Q: What does B2GP-PLYP-D3(BJ)//ωB97X-D3(BJ) give for the gas-phase dissociative electron attachment e⁻ + AcOtBu → OtBu + CH3CO⁻ (parent molecule: tert-butyl acetate) (remark: not checked against measurements)?
A: The thermochemical threshold energy at 0 K is 3.87 eV.

Q: What does ωB97M-V//ωB97X-D3(BJ) give for the H⁻ + PH(NCO)⁺ ion-pair channel of gas-phase PH2(NCO) under electron impact (remark: not checked against measurements)?
A: The thermochemical threshold energy at 0 K is 10.91 eV.

Q: What does PBE0-D3(BJ)//ωB97X-D3(BJ) give for the gas-phase dissociative electron attachment e⁻ + SnMeBr2 → SnBr2 + CH3⁻ (remark: not checked against measurements)?
A: The thermochemical threshold energy at 0 K is 1.11 eV.

Task: estimate the B2GP-PLYP-D3(BJ)//ωB97X-D3(BJ) result for the gas-phase ion-pair formation e⁻ + Mo(allyl)(CO)2 → Mo(CO)2⁺ + allyl⁻ + e⁻ (remark: not checked against measurements; a ground state's spin is unsure).
Answer: thermochemical threshold energy at 0 K 9.78 eV